2H-tungsten(IV) sulfide, La_W defect
functional: DD-RSH-CAM
shortest La–S bond length, q = 0: 2.67 angstrom
La off-site displacement, q = 0: 0.01 angstrom
shortest La–S bond length, q = -1: 2.68 angstrom
La off-site displacement, q = -1: 0.01 angstrom
shortest La–S bond length, q = -2: 2.67 angstrom
La off-site displacement, q = -2: 0.02 angstrom

a-InGaO (In:Ga = 2:1), O atom (bonded to 2 In and 1 Ga; 2.80 Å from the defect) at interstitial H (charge -1; as H on metal; nearest metals In at 1.9 Å, In at 1.9 Å, In at 2.8 Å, In at 3.0 Å and In at 3.3 Å)
functional: r²SCAN
remark: not checked against measurements; a learned potential made the glass; usually not the lowest form at this charge; includes a lasting rearrangement of the glass; without the cell's charged background, about 0.2 eV higher per unit of positive charge; with the core hole its sign may differ
initial-state contribution to the O 1s binding energy shift from the average over O atoms in the defect-free film: -0.34 eV
ΔE_B(O 1s, initial state) with respect to the same site in the defect-free cell: -0.09 eV

the gas-phase ligand exchange Al(CH3)2Cl + SiH2Cl2 → AlH(CH3)Cl + SiHCl2CH3
functional: ωB97M-V//ωB97X-D3(BJ)
transmission coefficient κ (Eckart tunneling, highest TS, 100 °C): 1
transmission coefficient κ (Eckart tunneling, highest TS, 200 °C): 1
transmission coefficient κ (Eckart tunneling, highest TS, 300 °C): 1
transmission coefficient κ (Eckart tunneling, highest TS, 400 °C): 1

indium gallium zinc oxide (InGaZnO4) (P2/m), F_i defect, Ga and Zn ordered in rows, charge +2, spin 3/2, about Cs symmetry, nucleus: O with 1 Ga at 1.90 Å and 2 Zn at 1.98 to 2.02 Å, 6.61 Å from the atom with the most spin, mean of 2 alike
functional: DD-PBE0 on HSE06 geometries
¹⁷O isotropic hyperfine coupling constant: -19.5 MHz
A_dip(¹⁷O) (A∥ = A_iso + 2A_dip): -19.1 MHz
¹⁷O quadrupolar coupling constant C_Q: -5.13 MHz
spin density integrated over the atom's Voronoi cell: 0.348 electrons

clean W(110) surface, surface W atom (bonded to 10 W, and to N of the adsorbate; level with the adsorbate-free surface's top heavy atom; one of 4 alike) beside adsorbed atomic N, surface coverage 0.88 nm⁻²
functional: RPBE ΔSCF on r2SCAN+rVV10 geometries
remark: its lab check passed, but had no case like this
binding energy E_b of the tungsten 4f7/2 level with respect to the Fermi energy after calibration to one experimental line: 31.39 eV
W 4f7/2 binding energy shift relative to the substrate peak: 0.00 eV

clean Ru(0001) surface, C atom (bonded to H, 2 C and Ru; one of 3 alike) of intact adsorbed (2,4-dimethylpentadienyl)(ethylcyclopentadienyl)ruthenium, surface coverage 0.99 nm⁻²
functional: r2SCAN on r2SCAN+rVV10 geometries
remark: partly dissociated, with a bond stretched by over 18%
atoms-in-molecules (AIM) charge on C in the ground state: -0.07 e
C Bader charge (core-hole state, incl. hole charge): -1.20 e
Bader electron gain ΔN of the adsorbate in response to core ionization (overestimates the transferred charge): 0.87
CLS_max − CLS_min for C 1s over like atoms (initial state): 0.11 eV

tantalum(III) nitride (TaN) (P-6m2), Va_Ta^0 defect, with pure tantalum as the reservoir for the removed atom
functional: PBEsol on rescaled r2SCAN geometries
remark: not checked against measurements
defect formation energy: 3.71 eV

Si(100)-(2×1) with 0.5 ML NH2 and 0.5 ML H (one of each on every dimer, NH2 all on one side of the row), band of the symmetric N-H stretch of NH2 bonded to Si (the lower in wavenumber of 2 such; one mode per cell) at the reacting site after the step N-H* + MoO2Cl2 → N-MoO2Cl* + HCl, cell covering 1.2 square nanometres
functional: r2SCAN+rVV10
remark: the product may have lower forms
avg. bond length (stretching bonds): 1.016 angstrom
Cartesian interatomic force constant along the bond: 40.7 eV/Å²

a-HfO2 with an OH site density of 6.7 sites/nm², reaction Ru(PhEt)(Et-chd) → Ru(PhEt)* + Et-chd (Ru(PhEt)(Et-chd) = (1-ethyl-1,4-cyclohexadiene)(ethylbenzene)ruthenium), 1.19 nm² periodic slab, gas held at 10 Pa
functional: transition-state theory on HSE06-D3(BJ)//r2SCAN+rVV10
remark: r2SCAN+rVV10 missed its lab check on sticking probabilities; a higher saddle may lie on the way; a lower path may exist; a structure isn't fully relaxed; crowded by its periodic images; one patch of a glass that a learned potential made; the saddle may be that of another motion; with estimated vibrations
log10 of the rate constant from the adsorbed state in s⁻¹ at 250 °C: -12.2

beta-trisilicon tetranitride, P_N defect, charge +1, spin 1/2, on the N site with 3 Si at a mean 1.73 Å, about C3h symmetry, nucleus: N with 3 Si at 1.71 to 1.74 Å, 2.99 Å from the atom with the most spin, mean of 6 alike
functional: HSE
remark: this charge is never the stable one
¹⁴N principal hyperfine coupling constant (smallest in magnitude): 0.74 MHz
¹⁴N principal hyperfine coupling constant (middle by magnitude): 0.78 MHz
largest-magnitude principal value of the ¹⁴N hyperfine tensor: 2.94 MHz
core contribution to A_iso(¹⁴N): -0.55 MHz

amorphous indium gallium zinc oxide with an atomic ratio of In:Ga:Zn = 1:3:2, O atom (bonded to 2 Ga and 1 Zn; 3.31 Å from the defect) at an O vacancy (charge 0; the missing O was bonded to 2 In and 1 Ga; nearest metals In at 1.6 Å, Ga at 1.9 Å, In at 2.0 Å, Ga at 3.2 Å and Ga at 3.2 Å)
functional: LAK on r2SCAN geometries
remark: such values missed their lab check; a learned potential made the glass
nuclear quadrupole coupling constant C_Q of ¹⁷O: -4.02 MHz

a-SiO2 with an OH site density of 4.1 sites/nm², full inhibitor layer of trichloro(propyl)silane (bound by Si(nPr)Cl3 + H* → SiC3H7Cl2* + HCl), supercell area 1.45 nm², surface density 2.8 molecules per nm²
functional: HSE06-D3(BJ)//r2SCAN+rVV10
remark: r2SCAN+rVV10 missed its lab check on layers' densities and losses; one patch of a glass that a learned potential made; the slab has a lower form; this layer may not form
mean reaction energy per molecule: -0.56 eV
ΔE_r of re-attaching the weakest-held molecule: -0.48 eV

gas-phase reaction Si(iPr)(NMe2)3 → SiH(NMe2)3 + propene
functional: ωB97M-V//PBE0-D3(BJ)
remark: not checked against measurements
enthalpy of activation at 298 K (one step): 356.7 kJ mol⁻¹
ΔG‡ (298 K, 1 bar), one step: 360 kJ mol⁻¹
ΔG‡ (500 K, 1 bar), one step: 362 kJ mol⁻¹
ΔG‡ (700 K, 1 bar), one step: 365 kJ mol⁻¹

clean Cu(111) surface, reaction imidazole → N2C3H3* + H* (by N-H scission), 0.88 nm² periodic slab, gas held at 10 Pa
functional: transition-state theory on optB88-vdW//r2SCAN+rVV10
remark: r2SCAN+rVV10 missed its lab check on sticking probabilities; assumes that the H is carried off; with estimated vibrations
log₁₀ of the net reaction rate per surface site (s⁻¹) at 150 °C, side reactions ignored: -5.3
log₁₀ of the net reaction rate per surface site (s⁻¹) at 250 °C, side reactions ignored: -4.2
log₁₀ of the net reaction rate per surface site (s⁻¹) at 350 °C, side reactions ignored: -3.5
log₁₀ of the net reaction rate per surface site (s⁻¹) at 450 °C, side reactions ignored: -2.9

wurtzite-structure AlN containing 6.25 at.% magnesium and 2.08 at.% tungsten relative to total cations, fully relaxed, single Al44Mg3WN48 SQS, single domain
functional: GGA-PBEsol
remark: not checked against measurements
piezoelectric modulus e33: 1.75 C m⁻²
piezoelectric modulus e31: -0.65 C m⁻²
piezoelectric modulus e15: -0.32 C m⁻²
effective thin-film piezoelectric coefficient e31,f: -1.26 C m⁻²

ScRhGe (P-62m), r2SCAN structure
functional: LAK + Boltzmann transport with a constant relaxation time
remark: the same calculation in r2SCAN missed its lab check on Hall coefficients for a constant mean free path; the mean Hall coefficient's sign depends on the scattering that is assumed; so anisotropic that a polycrystal's value can lie far from the mean
295 K ordinary Hall coeff. (low field, B along a, − for electrons, + for holes): 4.37 ×10⁻¹⁰ m³/C
ordinary part of the weak-field Hall coefficient at 295 K for H//c (R_H < 0 if electron-like): 8.28 ×10⁻¹⁰ m³/C
ordinary R_H at 295 K (low-field limit, directional average, negative if electron-like): 5.67 ×10⁻¹⁰ m³/C

rutile SnO2 (P42/mnm), vacancy of Sn next to interstitial H, in its lowest form at each charge
functional: r²SCAN
remark: not checked against measurements
relaxation volume (charge state -2, electron reservoir at the VBM): 6.2 Å3
relaxation volume of the defect with charge -2, electron chemical potential at the CBM: -11.0 Å3

Al- and W-codoped o-Hf0.5Zr0.5O2 (Pca2₁), Al at 6.25% and W at 3.12% of the cation sublattice, no applied stress, random alloy modelled by one Zr15Hf14Al2WO64 SQS, single-domain, axis convention: 1 the longest axis, 3 parallel to P on the fluorite-referenced branch
functional: GGA-PBEsol
remark: not checked against measurements
second-order elastic constant C11: 315 GPa
second-order elastic constant C22: 370 GPa
second-order elastic constant C33: 368 GPa
second-order elastic constant C23: 123 GPa
second-order elastic constant C13: 93 GPa
second-order elastic constant C12: 120 GPa

F-transfer step from adsorbed MoO2F to the Mo(111) surface, MoO2F* → MoO2* + F*
functional: optB88-vdW//rev-vdW-DF2
remark: this method puts whole depositions too far uphill
ΔE of reaction with adsorbates at infinite separation: 0.19 eV

the reaction acac* + HCOOH* → Hacac* + HCOO* on Rh(211), Hacac: acetylacetone (enol), acac: acetylacetonate
functional: r2SCAN+rVV10//rev-vdW-DF2
remark: the same calculation in rev-vdW-DF2 missed its lab check; the saddle has no imaginary mode on a rigid slab; the barrier may be too low, as DFT didn't follow the whole path; the saddle is mainly another motion than the bond's breaking; the slab's lower magnetic state isn't used
transition-state energy relative to the separately adsorbed reactants: 0.10 eV

interstitial N in the Σ11 (113)[1-10] symmetric tilt GB of CaF2-structured NiSi2, solute coverage of one atom per 0.72 nm²
functional: RPBE
remark: not checked against measurements
segregation energy at the most stable site, relative to an interstitial site in bulk NiSi2 (negative = favourable): -1.55 eV

Ge(100)-(2×1), with one H on each dimer atom, reaction Ge-H* + SnCl4 → Ge-Cl* + SnHCl3, 1.28 nm² cell, gas at 10 Pa
functional: transition-state theory on rev-vdW-DF2//r2SCAN+rVV10
remark: this method missed its lab check on sticking probabilities
Arrhenius activation energy E_a with the adsorbed state as initial state, T = 250 °C: 0.68 eV
log10 of the rate constant from the adsorbed state in s⁻¹ at 250 °C: 5.8
log10 of the reverse rate constant in s⁻¹ at 250 °C: 5.2
log10 of the reactive uptake coefficient at 250 °C: -7.7

clean Al(111) surface, N atom (bonded to 2 C, and to Al of the surface) of intact adsorbed pyridine, surface coverage 0.91 nm⁻²
functional: r2SCAN ΔSCF on r2SCAN+rVV10 geometries
remark: its lab check passed, but had no case like this
binding energy E_b of the nitrogen 1s level with respect to the Fermi energy after calibration to one experimental line: 399.40 eV

interstitial Na in amorphous TeO2, E_F = E_CBM − E_g/2
functional: r²SCAN
remark: not checked against measurements; a learned potential made the glass
minimum-energy charge state q: 1 e

4H-carborundum, vanadium incorporated on the Si sublattice, k configuration on the Si sublattice, M(q = +1) = 0 μ_B, M(q = 0) = 1 μ_B
functional: HISS
remark: such values missed their lab check
E_rel (q = +1, from the q = 0 geometry): 0.39 eV
Huang–Rhys factor S for relaxation in charge state +1 from the geometry of charge state 0: 4.4
ħΩ (charge +1, +1/0 configuration coordinate): 82 meV
E_rel (q = 0, from the q = +1 geometry): 0.40 eV
Huang–Rhys factor S for relaxation in charge state 0 from the geometry of charge state +1: 4.6
ħΩ (charge 0, +1/0 configuration coordinate): 81 meV

tetragonal PbTiO3 (P4mm), interstitial As, in the growth that favours it most, with chemical potentials relative to the elements of 0 eV for As
functional: r2SCAN with HSE06 band edges
remark: a lower state may be missing; an unsure finite-size correction; not checked against measurements
E_f(q = +5, E_F = E_VBM): -2.93 eV
E_f(q = +4, E_F = E_VBM): -2.05 eV

amorphous In-Ga-Zn oxide (In:Ga:Zn = 5:1:6), O atom (bonded to 1 In and 3 Zn at 1.96 to 2.18 Å), defect-free, quenched sample 4
functional: r²SCAN
remark: such values missed their lab check; a learned potential made the glass
nuclear quadrupole coupling constant C_Q of ¹⁷O: -1.62 MHz
η_Q: 0.67

gaseous Nb(SH)5⁻, doublet, anion of: pentakis(sulfanyl)niobium
functional: ωB97X-D3(BJ)
energy of zero-point vibrations: 1.294 eV

tetragonal (P42/nmc) Hf0.5Zr0.5O2 with Ca on 6.25% of the cation sites and compensating vacancies on 3.12% of the O sites, clamped to the polar phase's (001) plane at +2% biaxial strain, in its own lowest orientation, one quasi-random Hf15Zr15Ca2O62 cell
functional: DFT-LDA
remark: not checked against measurements; the tetragonal cell is distorted, and is tetragonal only on average
computed band gap (counting any defect levels): 3.92 eV

amorphous In-Ga-Zn oxide (In:Ga:Zn = 2:1:1), Zn atom (neighbours O at 1.87, 1.93, 1.96 and 1.99 Å; nearest metal In at 3.05 Å; 3.72 Å from the defect) at interstitial H (charge 0; as H on metal; nearest metals Zn at 1.7 Å, In at 2.1 Å, Zn at 2.6 Å, In at 2.8 Å and In at 3.0 Å)
functional: LAK on r2SCAN geometries
remark: a learned potential made the glass; the structure isn't a minimum in HSE06; this form is never the stable one in HSE06
local s spin magnetization inside the PAW sphere: -0.002 electrons
p spin population ρ_p inside the atom's PAW sphere: 0.000 electrons
local d spin magnetization in the PAW sphere: 0.013 electrons

aqueous [TiO(C2H2O3)(OH)2]²⁻, distorted trigonal bipyramidal, singlet, ligand bound by 1 alcohol O and 1 carboxyl O; ligand, in any protonation state: glycolate
functional: B3LYP-D4/C-PCM with no outer waters
oxygen–hydrogen bond length for the most positive hydrogen: 0.968 angstrom
zero-point energy correction: 188.2 kJ mol⁻¹
Ti coordination number: 5

cobalt metal (Co) (P63/mmc), (0001) cleavage through a layer of substitutional Se on Co sites, Se areal density 4.78 nm⁻², i.e. 1 per 4 in-plane primitive cells, uncharged cell, interlayer spacing 1.98 Å at the cut
functional: GGA-PBEsol
rigid-body separation energy E_sep at a crack opening of 2.2 Å: 3.512 J/m2
rigid separation energy in the large-separation limit: 3.780 J/m2